Within LDA, PtF<sub>2</sub>Br<sub>2</sub> in #65 is found to have a calculated band gap E<sub>g</sub> of 0.00 eV.
AlIn<sub>6</sub>As<sub>6</sub>Sb in #160 was studied in HISS+SOC (remark: doubtful: so small a gap may close between the k-points), where its calculated band gap E<sub>g</sub> equals 0.05 eV.
Within PBEsol, VTa<sub>2</sub>GeSi<sub>5</sub> in #5 is found to have a calculated band gap E<sub>g</sub> of 0.00 eV.
Within HSE06, MgRb<sub>2</sub>CsBr<sub>5</sub> in #71 (-1.5% biaxial strain parallel to (100)) is found to have a calculated band gap E<sub>g</sub> of 4.99 eV.
Within LDA, Si<sub>4</sub>C<sub>3</sub>Ge in #215 (-3% biaxial strain parallel to (001)) is found to have a calculated band gap E<sub>g</sub> of 0.00 eV.
Within HSE06, InSn3 in I4/mmm is found to have a calculated band gap E<sub>g</sub> of 0.00 eV.
zinc-blende BeSe in F-43m (+1.2% biaxial strain in the (111) plane) was studied in CAM-B3LYP, where its calculated band gap E<sub>g</sub> equals 6.43 eV. Experimentally, unstrained BeSe (adamantine, F-43m) has a band gap of 4.3 eV (300 K).
Within r2SCAN, PbSn<sub>6</sub>Si<sub>3</sub> in #160 is found to have a calculated band gap E<sub>g</sub> of 0.00 eV.
Within WC, Ag<sub>4</sub>ScMg in #216 is found to have a calculated band gap E<sub>g</sub> of 0.00 eV.
Within rVV10, GaCuMgSr in #160 is found to have a calculated band gap E<sub>g</sub> of 0.00 eV.
Cd2GeSe4 in I-4 was studied in PBEsol, where its calculated band gap E<sub>g</sub> equals 0.88 eV.
LiNa<sub>2</sub>Sb in #216 was studied in HSE06, where its calculated band gap E<sub>g</sub> equals 1.25 eV.
Within PBEsol, WCs<sub>2</sub>O<sub>2</sub>S<sub>2</sub> in #15 (-1.5% biaxial strain parallel to (001)) is found to have a calculated band gap E<sub>g</sub> of 2.66 eV.
Within HSE06, zinc-blende GaAs in #216 is found to have a calculated band gap E<sub>g</sub> of 1.39 eV. In experiments on it, the band gap is 1.42 eV (300 K).
Within HISS, Ti3Pt4 in I4/mmm (on the lattice of Ti3Cu4) is found to have a calculated band gap E<sub>g</sub> of 0.00 eV.
Within HSE06, SnMg<sub>3</sub>Se<sub>4</sub> in #123 (in the Mg<sub>3</sub>SnS<sub>4</sub> lattice) is found to have a calculated band gap E<sub>g</sub> of 0.00 eV.